DFT results

We ran HISS on complex of one oxygen vacancy and 2 hydrogen atoms near the a-SiO2/a-InGaZnO4 interface (5.6 Å deep in a-SiO2, measured from interface 2) (remark: one site in one model; one charge is only metastable; the passivant doesn't stay bonded at the defect; includes a wider rearrangement of the stack; an unsure charge correction; its depth differs with its charge; the same calculation in HSE06 missed its lab check) and found that its (+4/+2) charge transition level above the VBM of amorphous InGaZnO4 is 4.25 eV.
We ran HSE06 on defect complex of N_O and H near the interface of amorphous Al2O3 on amorphous InGaZnO4 (6.5 Å deep in a-InGaZnO4, measured from interface 1) (remark: one site in one model; a metastable level; the passivant doesn't stay bonded at the defect; this method missed its lab check) and found that its (+1/0) charge transition level above the VBM of amorphous InGaZnO4 is 1.04 eV.
We ran HISS on W_Ga defect near the interface between amorphous HfO2 and the amorphous InGaZnO4 beneath it (2.8 Å deep in a-InGaZnO4, measured from interface 1) (remark: one site in one model; one charge is only metastable; the glass itself may hold the carrier; includes a wider rearrangement of the stack) and found that its (+3/+2) charge transition level above the VBM of amorphous InGaZnO4 is 4.52 eV and its (+3/+1) charge transition level above the VBM of amorphous InGaZnO4 is 3.78 eV.